Simulation summary

Within r2SCAN+D3(BJ), Al1 Cl1 S1 (P3m1, no. 156) is found to have a calculated Eg of 4.24 eV.